rhombohedral Li3GeS in R-3m, No. 166
functional: r2SCAN+rVV10
calculated density: 2.56 g cm⁻³
formation energy ΔEcp relative to the most competing phases: 39 meV atom⁻¹
atomisation energy per atom: 3.39 eV atom⁻¹

orthorhombic CsSm2AgSe4 in Cmcm, No. 63
functional: DFT-r2SCAN
calculated density: 5.99 g cm⁻³
formation energy ΔEcp relative to the most competing phases: 19 meV atom⁻¹

monoclinic HfNb12Se25 in Pm, No. 6
functional: r2SCAN+rVV10
calculated density: 5.40 g cm⁻³
formation energy ΔEcp relative to the most competing phases: 61 meV atom⁻¹
atomisation energy per atom: 5.09 eV atom⁻¹
DOS(EF): 0.27 per eV per atom

cryolite-type Na3ScCl6
functional: r2SCAN+rVV10
calculated density: 2.37 g cm⁻³
formation energy ΔEcp relative to the most competing phases: -5 meV atom⁻¹
atomisation energy per atom: 3.85 eV atom⁻¹

La4Au9Ga24 in C2/m
functional: DFT-PBEsol
calculated density: 9.54 g cm⁻³
formation energy ΔEcp relative to the most competing phases: 57 meV atom⁻¹
DOS(EF): 0.38 per eV per atom

cubic NdCu3Ni4O12 in Im-3, No. 204
functional: DFT-r2SCAN
calculated density: 6.79 g cm⁻³
formation energy ΔEcp relative to the most competing phases: -23 meV atom⁻¹
DOS(EF): 0.17 per eV per atom

CsPdBi in P21/m
functional: rev-vdW-DF2
calculated density: 7.00 g cm⁻³
formation energy ΔEcp relative to the most competing phases: 20 meV atom⁻¹
DOS(EF): 0.31 per eV per atom

hexagonal Sc2WC2Br in P-6m2, No. 187
functional: DFT-r2SCAN
calculated density: 7.47 g cm⁻³
formation energy ΔEcp relative to the most competing phases: 188 meV atom⁻¹
atomisation energy per atom: 6.17 eV atom⁻¹
DOS(EF): 0.54 per eV per atom